Calculated properties

- Zr10N11 (P-3m1): r2SCAN magnetic moment 0.00 μB per atom
- rhombohedral NbHf2YC2N2 (#166): r2SCAN magnetic moment 0.00 μB per atom
- tetragonal VAlLaSrO6 (#82): HSE06 magnetic moment 0.00 μB per atom
- MgPtCd (F-43m): r2SCAN magnetic moment 0.00 μB per atom